Computed values

Task: estimate the r²SCAN result for Er4BSe3 [Cmmm] (remark: 4f moments left out).
Answer: net magnetic moment 0.00 μB per atom

Q: What does HSE06 give for Cd2P3Cl [C2/c]?
A: The net magnetic moment is 0.00 μB per atom.

Q: What does r2SCAN+rVV10 give for Sc4Sb3Se [Cmmm]?
A: The net magnetic moment is 0.00 μB per atom.

Q: What does r²SCAN give for Mn2Pt5Zn [P4/mmm]?
A: The net magnetic moment is 1.15 μB per atom.

Q: What does r²SCAN give for Nb12RhSn3 [Pmmm]?
A: The net magnetic moment is 0.00 μB per atom.

Q: What does r2SCAN+rVV10 give for TlAsO2 [Cc]?
A: The net magnetic moment is 0.00 μB per atom.

Task: estimate the r²SCAN result for Y2TeO6 [P212121].
Answer: net magnetic moment 0.00 μB per atom

Task: estimate the r²SCAN result for BaSe2S [P-421m].
Answer: net magnetic moment 0.00 μB per atom

Task: estimate the r²SCAN result for CeMn2Si2 [I4/mmm] (remark: the magnetic order is undecided).
Answer: net magnetic moment 0.21 μB per atom

Q: What does r²SCAN give for Ni2CrSe4 [Imma]?
A: The net magnetic moment is 0.34 μB per atom.

Task: estimate the r2SCANh result for K4NaNb5O15 [Pm].
Answer: net magnetic moment 0.00 μB per atom

Task: estimate the r2SCAN0 result for AgCd2F5 [Cmcm].
Answer: net magnetic moment 0.00 μB per atom

Q: What does r²SCAN give for T2-phase Nb5GeB2?
A: The net magnetic moment is 0.00 μB per atom.

Task: estimate the rev-vdW-DF2 result for titanium(III) oxyfluoride [Pmn21] (remark: the magnetic order is undecided).
Answer: net magnetic moment 0.33 μB per atom

Q: What does r²SCAN give for diindium trisulfide [R-3c]?
A: The net magnetic moment is 0.00 μB per atom.

Task: estimate the r2SCAN+U result for Mn7F16 [R-3].
Answer: net magnetic moment 0.00 μB per atom

Q: What does r²SCAN give for BaCrF5 [P212121]?
A: The net magnetic moment is 0.00 μB per atom.

Q: What does r2SCAN+rVV10 give for Sr4BiNTe [I4mm]?
A: The net magnetic moment is 0.00 μB per atom.

Task: estimate the HSE06 result for AgHg2GaTe4 [I-42m].
Answer: net magnetic moment 0.00 μB per atom

Q: What does r²SCAN give for spinel manganese thiochromite [Fd-3m]?
A: The net magnetic moment is 0.86 μB per atom.
When it is measured, the saturation moment per atom is 0.171 μB (spinel, canted Yafet-Kittel spin structure).

Task: estimate the r2SCAN+U result for spiroffite (Mn2Te3O8).
Answer: net magnetic moment 0.00 μB per atom

Task: estimate the r2SCAN+rVV10 result for Pd3Ge4 [R-3m].
Answer: net magnetic moment 0.00 μB per atom

Task: estimate the r²SCAN result for LiMgAlH6 [P321].
Answer: net magnetic moment 0.00 μB per atom

Q: What does HSE06 give for AgAlSnTe4 [I-4]?
A: The net magnetic moment is 0.00 μB per atom.

Task: estimate the r²SCAN result for Zr3Ag4Zn2 [Cccm].
Answer: net magnetic moment 0.00 μB per atom

Q: What does r²SCAN give for Zr6CuPb2 [P-62m]?
A: The net magnetic moment is 0.00 μB per atom.